DFT results

ωB97X-D3(BJ) run on the gas-phase ligand exchange NbCp(CO)4 + AlH3 → NbH(CO)4 + AlH2Cp finished: length of the reacting Nb–C bond in the first reactant = 2.38 Å, Mayer bond order of the first reactant's reacting niobium–carbon bond = 1.92, Hirshfeld charge of Nb in the first reactant = 0.33 e, reacting Al-H bond distance in reactant 2 = 1.59 Å, Mayer bond order of the reacting Al-H bond in the second reactant = 0.95, aluminum partial charge in reactant 2 (Hirshfeld scheme) = 0.49 e
ωB97X-D3(BJ) run on transition state of the gas-phase ligand exchange NbH3Cp2 + Al(CH3)3 → NbH3(CH3)Cp + Al(CH3)2Cp, singlet channel, step 1 out of 2 finished: r_Nb–C (bond cleaved in the reaction) = 2.43 Å, MBO of the Nb–C bond that breaks in the reaction = 1.05, r_Al–C (bond cleaved in the reaction) = 1.98 Å, MBO of the Al–C bond that breaks in the reaction = 0.94, distance between the Nb and C atoms that become bonded in the reaction = 2.95 Å, Mayer bond order (MBO) of the Nb–C bond created during the reaction = 0.19